YSc2Ga4 (Immm, orthorhombic) was studied in r2SCAN, where its unscreened Drude ħω_p equals 3.18 eV, its lowest unscreened intraband plasma energy over electric-field directions equals 2.43 eV, its lowest bulk plasmon energy equals 14.10 eV, its plasmonic figure of merit −ε′/ε″ at 633 nm equals 0.21, its opaque-surface solar absorptance α_sol equals 49 % and its light transmittance τv of a 10 nm layer equals 35 %.